When gaseous GaMe2(NMe2) (name: (dimethylamido)dimethylgallium) is calculated with PBE0-D3(BJ)//ωB97X-D3(BJ) (remark: not checked against measurements; the ion is at best metastable), the EA_ad is -0.17 eV and the vertical photodetachment energy of the anion is 0.62 eV.
We ran ωB97M-V//ωB97X-D3(BJ) on gaseous CH3CHNCHNHCH(CH3)2 (remark: not checked against measurements; the ion is at best metastable) and found that its EA_ad is -0.04 eV.
We ran ωB97M-V//ωB97X-D3(BJ) on gaseous TiH2(SH) (name: dihydrido(sulfanyl)titanium) (remark: not checked against measurements) and found that its EA_ad is 1.52 eV.
We ran PBE0-D3(BJ)//ωB97X-D3(BJ) on gaseous COCl2 (name: carbonyl chloride) (remark: not checked against measurements) and found that its EA_ad is 1.22 eV and its vertical photodetachment energy of the anion is 3.58 eV.
We ran ωB97M-V//ωB97X-D3(BJ) on gaseous SnCl3(NH3) (name: amminetrichlorotin) (remark: not checked against measurements) and found that its electron affinity (adiabatic, anion in loosely held pieces) is 3.61 eV.
When gaseous ScCp2 (name: bis(cyclopentadienyl)scandium) is calculated with ωB97M-V//ωB97X-D3(BJ) (remark: not checked against measurements; a ground state's spin is unsure; more diffuse functions might bind the anion more; the ion is at best metastable), the EA_ad is -0.15 eV and the vertical photodetachment energy of the anion is 0.00 eV.
When gaseous WF4(OSiMe3) (name: tetrafluoro(trimethylsiloxo)tungsten) is calculated with ωB97M-V//ωB97X-D3(BJ) (remark: not checked against measurements; a ground state's spin is unsure), the EA_ad is 1.81 eV.
We ran ωB97M-V//ωB97X-D3(BJ) on gaseous Co(NO)(PH3) (name: nitrosyl(phosphine)cobalt) (remark: not checked against measurements; spin-contaminated) and found that its EA_ad is 0.58 eV.